First-principles data

formula & system & functional & remark & lower bound on log10 of the ratio of uptake rates, W(110) to SiO$_2$, at 150 °C & upper limit of log10(R_W(110)/R_SiO$_2$) for uptake at 150 °C \\
\hline
bare W(110) surface relative to amorphous SiO$_2$ with 4.1 OH nm⁻² & initial uptake of trichloro(cyclopentadienyl)hafnium after the inhibitor acetic acid (100 Pa; a full layer wherever it stays), at 10 Pa precursor & transition-state theory on rev-vdW-DF2//r²SCAN+rVV10 (no better than guessing on published processes) & this method missed its lab check on sticking probabilities; first steps on ideal surfaces, not a film's selectivity; one patch of a glass that a learned potential made; the limits are for a further step that takes 1 s or no time; the slab has a lower form; this approach missed its lab check on selectivity; uptake on SiO2 may be too high; uptake on W(110) is rough & -23.8 & -17.1 \\